Relaxed structures from a DFT study of Zr on La's site next to a vacancy of La in La2O3 (P-3m1)

They can include metastable forms and reference structures, such as a clean host or a free molecule. Learned potentials proposed many of the starting structures, and made any amorphous part.

A periodic cell (La46O72Zr, charge -2), relaxed in HSE06:
119
Lattice="0 13.5758 0 11.757 -6.7879 0 0 -6.7879 -12.2783" pbc="T T T"
O 11.748 -4.62 -11.5
O 0.175 -4.515 -11.492
O 2.138 5.973 -11.475
O 5.868 -7.95 -11.394
O 9.78 -7.871 -11.406
O 7.777 -4.549 -11.395
O 5.874 -1.174 -11.383
O 1.992 -1.066 -11.443
O 9.677 -0.987 -11.449
O 3.958 2.251 -11.428
O 7.888 2.234 -11.347
O 3.602 -4.676 -11.204
Zr 1.824 -5.691 -11.029
La 9.81 -5.591 -10.767
La 7.899 -2.271 -10.759
La 1.926 1.218 -10.777
La 9.906 1.161 -10.782
La 7.855 -9.039 -10.723
La 5.813 -5.695 -10.694
La 3.861 -2.273 -10.692
La 0.023 -2.189 -10.743
La 5.888 1.098 -10.735
La 3.86 4.526 -10.742
O 0.655 7.369 -9.407
O 9.914 -10.114 -9.303
O 0.004 0.016 -9.262
O 7.769 -6.82 -9.206
O 5.754 -3.476 -9.211
O 1.882 -3.103 -9.17
O 3.964 -0.077 -9.208
O 7.802 -0.066 -9.152
O 5.922 3.363 -9.196
O 4.068 -6.905 -9.097
O 9.516 -3.48 -9.057
O 2.252 3.311 -9.147
La 0.001 2.378 -7.822
La 2.02 5.747 -7.841
La 9.836 -7.916 -7.68
La 3.973 -4.552 -7.693
La 7.849 -4.559 -7.696
La 9.665 -1.207 -7.747
La 1.945 -1.111 -7.678
La 5.827 -1.138 -7.695
La 7.847 2.215 -7.745
La 3.907 2.293 -7.711
La 5.902 5.623 -7.69
La 0.114 9.127 -7.748
O 9.89 1.107 -7.202
O -0.001 4.664 -7.201
O 9.85 -5.667 -7.053
O 5.885 1.105 -7.052
O 1.909 1.172 -7.063
O 11.755 -8.995 -6.978
O 5.891 -5.704 -6.992
O 3.891 -2.288 -6.996
O 7.765 -2.282 -6.997
O 3.929 4.544 -7.002
O 7.914 4.477 -7.045
O 2.024 7.968 -6.969
O 11.745 -4.365 -5.399
O 7.831 2.194 -5.354
O 9.74 -1.125 -5.322
O 1.967 5.683 -5.285
O 9.815 -7.911 -5.181
O 4.01 -4.558 -5.25
O 7.853 -4.53 -5.225
O 1.943 -1.105 -5.173
O 5.85 -1.129 -5.224
O 3.917 2.265 -5.243
O 5.924 5.612 -5.211
O 0.021 9.1 -5.22
La 11.751 -2.153 -4.7
La 1.888 1.194 -4.658
La 9.827 1.167 -4.653
La 5.927 -5.702 -4.587
La 9.865 -5.613 -4.631
La 3.894 -2.306 -4.586
La 7.809 -2.267 -4.58
La 5.87 1.125 -4.626
La 7.891 4.449 -4.601
La 3.909 4.539 -4.624
La 1.995 7.96 -4.592
La 0.008 -2.249 -4.477
O 0.008 0.376 -3.23
O 9.568 3.209 -3.22
O 2.191 10.086 -3.192
O 9.807 -3.327 -3.083
O 11.705 0.019 -3.123
O 1.955 3.425 -3.081
O 5.919 -3.396 -3.025
O 3.88 0.029 -2.975
O 7.757 -0.015 -3.029
O 5.865 3.308 -3.049
O 3.96 6.722 -3.042
O 7.871 6.806 -2.985
O 11.747 4.584 -1.788
La 11.754 -4.416 -1.668
La 2.007 -1.082 -1.576
La 9.778 -1.103 -1.566
La 3.884 2.237 -1.598
La 7.779 2.231 -1.57
La 1.989 5.673 -1.564
La 3.954 9.043 -1.581
La 7.841 -4.526 -1.545
La 5.865 -1.134 -1.534
La 11.732 2.259 -1.535
La 5.877 5.623 -1.536
La 9.748 5.735 -1.503
O 1.978 7.944 -0.972
O 9.851 -5.562 -0.893
O 3.891 -2.282 -0.907
O 7.835 -2.268 -0.875
O 1.895 1.175 -0.909
O 9.753 1.151 -0.925
O 3.917 4.451 -0.854
O 7.845 4.495 -0.922
O 0 4.611 -0.91
O 5.915 7.883 -0.881
O 5.771 1.137 -0.82

A periodic cell (La46O72Zr, charge -2), relaxed in DD-r2SCAN (22.5% exact exchange):
119
Lattice="0 13.59 0 11.7693 -6.795 0 0 -6.795 -12.2225" pbc="T T T"
O 11.763 -4.626 -11.426
O 0.182 -4.513 -11.425
O 1.991 -1.069 -11.377
O 9.692 -0.988 -11.379
O 3.963 2.266 -11.368
O 2.141 5.996 -11.402
O 5.873 -7.945 -11.334
O 9.792 -7.877 -11.342
O 7.785 -4.546 -11.339
O 5.878 -1.162 -11.326
O 7.9 2.247 -11.287
O 3.615 -4.667 -11.165
Zr 1.833 -5.682 -10.958
La 7.861 -9.04 -10.664
La 9.817 -5.59 -10.701
La 7.902 -2.266 -10.699
La 0.021 -2.192 -10.685
La 5.898 1.112 -10.678
La 1.936 1.219 -10.712
La 9.921 1.161 -10.711
La 3.865 4.542 -10.683
La 5.818 -5.687 -10.642
La 3.871 -2.27 -10.64
O 0.631 7.37 -9.356
O 9.916 -10.125 -9.245
O 7.782 -6.812 -9.162
O 5.774 -3.458 -9.175
O 3.958 -0.054 -9.165
O 0.008 0.008 -9.205
O 5.92 3.385 -9.158
O 4.048 -6.875 -9.063
O 1.904 -3.151 -9.121
O 7.813 -0.048 -9.117
O 2.239 3.324 -9.095
O 9.537 -3.482 -9.016
La 0.002 2.388 -7.794
La 2.011 5.755 -7.811
La 7.853 -4.556 -7.662
La 3.957 -4.547 -7.667
La 9.686 -1.202 -7.721
La 5.837 -1.131 -7.663
La 7.862 2.231 -7.712
La 3.914 2.301 -7.677
La 5.906 5.643 -7.656
La 0.111 9.139 -7.701
La 9.848 -7.915 -7.647
La 1.946 -1.104 -7.643
O 11.767 -2.126 -7.158
O 9.896 1.111 -7.163
O 5.889 -5.695 -6.965
O 9.858 -5.664 -7.022
O 3.898 -2.277 -6.97
O 7.779 -2.271 -6.972
O 5.896 1.118 -7.023
O 1.914 1.176 -7.031
O 7.914 4.496 -7.016
O 3.934 4.56 -6.976
O 0.001 -2.205 -6.945
O 2.02 7.976 -6.928
O 11.759 -4.374 -5.36
O 9.754 -1.121 -5.29
O 7.843 2.212 -5.319
O 1.968 5.691 -5.25
O 9.825 -7.912 -5.155
O 4.004 -4.549 -5.217
O 7.86 -4.525 -5.197
O 5.859 -1.119 -5.196
O 3.922 2.276 -5.215
O 5.927 5.634 -5.185
O 0.017 9.112 -5.182
O 1.946 -1.1 -5.148
La 11.764 -2.158 -4.666
La 5.926 -5.692 -4.558
La 9.87 -5.615 -4.601
La 3.899 -2.294 -4.556
La 7.82 -2.259 -4.554
La 5.878 1.138 -4.597
La 1.896 1.198 -4.627
La 9.832 1.17 -4.621
La 7.895 4.473 -4.569
La 3.914 4.553 -4.595
La 1.995 7.97 -4.556
La 0.007 -2.245 -4.442
O 0.011 0.349 -3.195
O 9.594 3.239 -3.186
O 2.175 10.116 -3.16
O 9.814 -3.331 -3.064
O 11.724 0.018 -3.093
O 1.957 3.431 -3.062
O 5.919 -3.386 -3.013
O 3.885 0.039 -2.973
O 7.781 -0.001 -3.023
O 5.875 3.335 -3.039
O 3.961 6.745 -3.031
O 7.88 6.818 -2.981
La 11.767 -4.421 -1.653
O 11.761 4.591 -1.748
La 2 -1.076 -1.564
La 9.791 -1.096 -1.558
La 3.884 2.249 -1.586
La 7.793 2.246 -1.562
La 1.986 5.687 -1.559
La 3.957 9.063 -1.573
La 7.857 -4.522 -1.537
La 5.869 -1.127 -1.531
La 11.747 2.27 -1.522
La 5.884 5.64 -1.535
La 9.766 5.741 -1.494
O 1.984 7.955 -0.962
O 9.863 -5.564 -0.882
O 3.895 -2.272 -0.901
O 7.842 -2.26 -0.874
O 11.768 -2.179 -0.901
O 1.898 1.185 -0.892
O 9.764 1.158 -0.916
O 3.922 4.469 -0.854
O 7.85 4.511 -0.915
O 5.924 7.904 -0.882
O 5.781 1.147 -0.825

A periodic cell (La46O72Zr, charge -2), relaxed in r2SCAN:
119
Lattice="0 13.632 0 11.8057 -6.816 0 0 -6.816 -12.2535" pbc="T T T"
O 11.8 -4.635 -11.451
O 0.181 -4.525 -11.453
O 5.89 -7.969 -11.362
O 9.822 -7.901 -11.373
O 7.81 -4.56 -11.366
O 5.897 -1.166 -11.355
O 1.998 -1.074 -11.407
O 9.724 -0.992 -11.404
O 3.974 2.271 -11.396
O 2.144 6.008 -11.428
O 7.924 2.254 -11.314
O 3.631 -4.681 -11.192
Zr 1.839 -5.7 -10.983
La 7.885 -9.069 -10.69
La 5.838 -5.704 -10.668
La 9.849 -5.609 -10.727
La 3.885 -2.278 -10.667
La 7.925 -2.273 -10.724
La 0.02 -2.198 -10.711
La 5.916 1.115 -10.703
La 1.942 1.22 -10.737
La 9.952 1.165 -10.735
La 3.878 4.554 -10.709
O 0.625 7.388 -9.376
O 9.948 -10.155 -9.272
O 7.808 -6.834 -9.186
O 5.793 -3.468 -9.199
O 3.968 -0.056 -9.189
O 0.008 0.006 -9.233
O 5.935 3.396 -9.182
O 4.057 -6.896 -9.082
O 1.909 -3.163 -9.141
O 7.834 -0.048 -9.138
O 2.245 3.337 -9.117
O 9.57 -3.49 -9.036
La 0.001 2.398 -7.816
La 2.018 5.774 -7.835
La 9.877 -7.939 -7.669
La 3.969 -4.561 -7.69
La 7.878 -4.569 -7.685
La 9.718 -1.203 -7.745
La 1.953 -1.108 -7.665
La 5.856 -1.134 -7.685
La 7.885 2.237 -7.733
La 3.925 2.308 -7.698
La 5.924 5.66 -7.678
La 0.112 9.168 -7.724
O 11.804 -2.131 -7.177
O 9.925 1.117 -7.181
O 1.918 1.18 -7.05
O 5.909 -5.712 -6.984
O 9.89 -5.681 -7.041
O 3.91 -2.285 -6.987
O 7.803 -2.277 -6.99
O 0 -2.211 -6.962
O 5.912 1.122 -7.04
O 7.938 4.509 -7.035
O 3.947 4.574 -6.993
O 2.027 8 -6.946
O 11.795 -4.385 -5.374
O 9.784 -1.123 -5.304
O 7.867 2.218 -5.332
O 1.975 5.709 -5.263
O 9.855 -7.936 -5.17
O 4.017 -4.564 -5.23
O 7.885 -4.538 -5.211
O 1.953 -1.103 -5.162
O 5.877 -1.123 -5.208
O 3.933 2.283 -5.227
O 5.946 5.651 -5.198
O 0.018 9.141 -5.198
La 11.801 -2.162 -4.677
La 5.945 -5.71 -4.569
La 9.901 -5.633 -4.612
La 3.911 -2.302 -4.566
La 7.845 -2.266 -4.565
La 5.896 1.141 -4.607
La 1.9 1.201 -4.637
La 9.864 1.175 -4.631
La 7.92 4.486 -4.579
La 3.926 4.567 -4.605
La 2 7.995 -4.566
La 0.006 -2.252 -4.456
O 0.009 0.349 -3.207
O 9.627 3.251 -3.198
O 2.18 10.147 -3.171
O 9.845 -3.341 -3.071
O 11.759 0.018 -3.104
O 1.962 3.442 -3.067
O 5.937 -3.398 -3.02
O 3.899 0.039 -2.977
O 7.805 0 -3.028
O 5.895 3.343 -3.046
O 3.974 6.766 -3.036
O 7.904 6.841 -2.986
La 11.803 -4.433 -1.659
O 11.798 4.607 -1.742
La 2.007 -1.08 -1.568
La 9.821 -1.099 -1.565
La 3.897 2.255 -1.593
La 7.817 2.252 -1.568
La 1.993 5.703 -1.565
La 3.97 9.089 -1.579
La 7.881 -4.536 -1.544
La 5.888 -1.131 -1.538
La 11.785 2.278 -1.526
La 5.903 5.658 -1.542
La 9.796 5.76 -1.499
O 1.989 7.979 -0.963
O 9.894 -5.581 -0.883
O 3.908 -2.28 -0.903
O 7.865 -2.268 -0.875
O 11.804 -2.185 -0.904
O 1.904 1.187 -0.896
O 9.796 1.163 -0.918
O 3.936 4.482 -0.858
O 7.876 4.524 -0.917
O 5.942 7.929 -0.883
O 5.801 1.15 -0.827
